PBEsol on HSE06 geometries run on SiO2 on Si(111), model's only Si atom bonded to three O and one H in the amorphous SiO2 in a stack (remark: atoms' shifts narrowly missed their lab check; one small model of the interface; the frozen core made Si's shifts 12% too large in test molecules; includes this model's interface dipole) finished: initial-state Si 2p binding-energy shift (relative to the mean line inside the Si) = 0.70 eV